Computed values

When adsorbed SiCl on the (110) surface of tungsten (1.14 nm² surface supercell) is calculated with rev-vdW-DF2, the work function (0.9 per nm²) is 5.24 eV, the mean Bader charge per adsorbate (0.9 per nm²) is -0.34 e, the work function (3.5 per nm²) is 5.61 eV, the mean Bader charge per adsorbate (3.5 per nm²) is -0.31 e, the work function (5.3 per nm²) is 5.49 eV and the mean Bader charge per adsorbate (5.3 per nm²) is -0.22 e. When an F atom (bonded to Mo, and to Hf of the surface; one of 3 alike) of intact adsorbed MoF6 on clean monoclinic HfO2(-111) surface (θ = 0.76 nm⁻²) is calculated with r²SCAN on r²SCAN+rVV10 geometries (remark: at best metastable, as a reacted form is lower), the Bader charge of F (ground state) is -0.67 e, the Bader charge of F (with the core hole, counting its charge) is 0.00 e, the adsorbate's gain of Bader electrons with the core hole (which overstates the charge transfer) is 0.26 and the range of the initial-state F 1s shifts over the like atoms (highest less lowest) is 0.19 eV.